Calculated properties

crystal & space group & functional & calculated band gap [eV] \\
\hline
InGaS$_2$ & I4/mcm, no. 140 & r2SCAN & 0.0 \\
LiAlTe2 & Pna21 & HSE06 & 3.1 \\
MgV$_2$O$_6$ & C2/m, no. 12 & DD-r2SCANH & 5.3 \\
LiMgBeInTe$_4$ & I$\bar{4}$, no. 82 & HSE06 & 2.5 \\